First-principles data

Ge2SiC (R3m), (11-20) surface, 8.8 Å film by LDA => WF 4.8 eV
MgCuAl2, (001) film, about 11 Å thick, with Tl for the outermost Al by GGA-PBEsol => WF 4.1 eV